GaLi5S4 (space group P21/m, monoclinic)
functional: r2SCAN meta-GGA
electron effective mass along b: 0.33 m_e
electron effective mass along c: 0.58 m_e
electron effective mass along a: 1.4 m_e

CuMg3Cl8 (space group C2/m)
functional: r²SCAN+rVV10
electron effective mass along b: 48 m_e

Cs3Nd2ErSe6 (space group C2/m)
functional: r²SCAN+rVV10
electron effective mass along b: 0.44 m_e
electron effective mass along a: 0.45 m_e
conduction-band effective mass normal to the (001) plane: 0.60 m_e

InOF (space group P41212)
functional: r2SCAN meta-GGA
mn* parallel to the (001) plane: 0.32 m_e
electron effective mass along c: 0.27 m_e

Na3LiF4 (space group Cmmm)
functional: r2SCAN meta-GGA
electron effective mass along c: 0.62 m_e
electron effective mass along b: 0.63 m_e
electron effective mass along a: 0.63 m_e

GaRhO3 (space group Cmc21)
functional: r²SCAN+rVV10
electron effective mass along a: 2.5 m_e
electron effective mass along c: 4.1 m_e
electron effective mass along b: 6.2 m_e

PbBaSi2O6 (space group Cmcm, orthorhombic)
functional: r2SCAN meta-GGA
electron effective mass along a: 0.64 m_e
electron effective mass along c: 0.76 m_e
electron effective mass along b: 2.0 m_e

HfZr2Pt4Sb4 (space group I-42m)
functional: r2SCAN meta-GGA
mn* parallel to the (001) plane: 0.24 m_e
electron effective mass along c: 0.98 m_e